| Compound | Space group | Case | Method | Remark | Result |
|---|---|---|---|---|---|
| m-HfO2 | - | (Vac_O–F_O) defect complex, lowest-energy configuration for each charge state | HSE06 hybrid DFT | the pair may not be bound; the supercell may bias an open shell's anisotropy; its two charges lie on unlike sites or axes; not checked against measurements | transition level above the valence band top at a hydrostatic volume change of -1.5% (+2/+1) 3.769 eV; transition level above the valence band top at a hydrostatic volume change of +1.5% (+2/+1) 3.774 eV; transition level above the valence band top at -2% biaxial strain in the (001) plane (+2/+1) 3.848 eV; transition level above the valence band top at +2% biaxial strain in the (001) plane (+2/+1) 3.732 eV; transition level above the valence band top at -1% strain under uniaxial stress along [100] (+2/+1) 3.806 eV; transition level above the valence band top at +1% strain under uniaxial stress along [100] (+2/+1) 3.729 eV |
| m-ZrO2 | - | O_i, lowest-energy configuration for each charge state | HSE06 hybrid DFT | not checked against measurements | transition level above the valence band top at a hydrostatic volume change of -1.5% (0/-2) 2.509 eV; transition level above the valence band top at a hydrostatic volume change of +1.5% (0/-2) 2.542 eV; transition level above the valence band top at -2% biaxial strain in the (001) plane (0/-2) 2.540 eV; transition level above the valence band top at +2% biaxial strain in the (001) plane (0/-2) 2.569 eV; transition level above the valence band top at -1% strain under uniaxial stress along [100] (0/-2) 2.513 eV; transition level above the valence band top at +1% strain under uniaxial stress along [100] (0/-2) 2.527 eV |
| 4H-SiC | - | Ir_i, lowest-energy configuration for each charge state | HSE06 hybrid DFT | not checked against measurements | transition level above the valence band top at a hydrostatic volume change of -1.5% (0/-1) 1.899 eV; transition level above the valence band top at a hydrostatic volume change of +1.5% (0/-1) 1.944 eV; transition level above the valence band top at +2% biaxial strain in the (001) plane (0/-1) 2.038 eV; transition level above the valence band top at -1% strain under uniaxial stress along [100] in the most favourable orientation (0/-1) 1.797 eV; transition level above the valence band top at +1% strain under uniaxial stress along [100] in the most favourable orientation (0/-1) 1.965 eV |
| InGaZnO4 | P2/m | Li on Zn's site next to Sn on Ga's site, with its cations ordered, in its lowest form at each charge | HSE06 hybrid DFT | the pair may not be bound; the supercell may bias an open shell's anisotropy; not checked against measurements | transition level above the valence band top at a hydrostatic volume change of -1.5% (+2/+1) 0.009 eV; transition level above the valence band top at a hydrostatic volume change of +1.5% (+2/+1) 0.154 eV; transition level above the valence band top at -2% biaxial strain in the (001) plane (+2/+1) 0.243 eV; transition level above the valence band top at -1% strain under uniaxial stress along [100] (+2/+1) 0.094 eV; transition level above the valence band top at +1% strain under uniaxial stress along [100] (+2/+1) 0.072 eV |
| β-Ga2O3 | C2/m | (Vac_O–N_O) defect complex, lowest-energy configuration for each charge state | HSE06 hybrid DFT | its two charges lie on unlike sites or axes; not checked against measurements | transition level above the valence band top at a hydrostatic volume change of -1.5% (+1/-1) 3.159 eV; transition level above the valence band top at a hydrostatic volume change of +1.5% (+1/-1) 3.264 eV; transition level above the valence band top at -2% biaxial strain in the (001) plane (+1/-1) 3.135 eV; transition level above the valence band top at +2% biaxial strain in the (001) plane (+1/-1) 3.215 eV; transition level above the valence band top at -1% strain under uniaxial stress along [100] (+1/-1) 3.245 eV; transition level above the valence band top at +1% strain under uniaxial stress along [100] (+1/-1) 3.176 eV |
| alpha-quartz SiO2 | P3221 | C on Si's site next to interstitial H, in its lowest form at each charge | HSE06 hybrid DFT | not checked against measurements | transition level above the valence band top at a hydrostatic volume change of -1.5% (+1/-1) 4.932 eV; transition level above the valence band top at a hydrostatic volume change of +1.5% (+1/-1) 4.882 eV; transition level above the valence band top at -2% biaxial strain in the (001) plane (+1/-1) 4.955 eV; transition level above the valence band top at +2% biaxial strain in the (001) plane (+1/-1) 4.836 eV; transition level above the valence band top at -1% strain under uniaxial stress along [100] in the most favourable orientation (+1/-1) 4.930 eV; transition level above the valence band top at +1% strain under uniaxial stress along [100] in the most favourable orientation (+1/-1) 4.887 eV |
| beta-Si3N4 | - | (O_i–Al_Si) defect complex, lowest-energy configuration for each charge state | HSE06 hybrid DFT | the supercell may bias an open shell's anisotropy; not checked against measurements | transition level above the valence band top at a hydrostatic volume change of -1.5% (+1/0) 0.049 eV; transition level above the valence band top at a hydrostatic volume change of +1.5% (+1/0) 0.074 eV; transition level above the valence band top at +2% biaxial strain in the (001) plane (+1/0) 0.234 eV; transition level above the valence band top at -1% strain under uniaxial stress along [100] in the most favourable orientation (+1/0) 0.033 eV; transition level above the valence band top at +1% strain under uniaxial stress along [100] in the most favourable orientation (+1/0) 0.083 eV |
| c-Si | - | Be_Si, lowest-energy configuration for each charge state | HSE06 hybrid DFT | the spin is unsure | transition level above the valence band top at a hydrostatic volume change of -1.5% (0/-1) 0.085 eV; transition level above the valence band top at a hydrostatic volume change of +1.5% (0/-1) 0.098 eV; transition level above the valence band top at -2% biaxial strain in the (001) plane in the most favourable orientation (0/-1) 0.060 eV; transition level above the valence band top at +1% strain under uniaxial stress along [110] in the most favourable orientation (0/-1) 0.077 eV |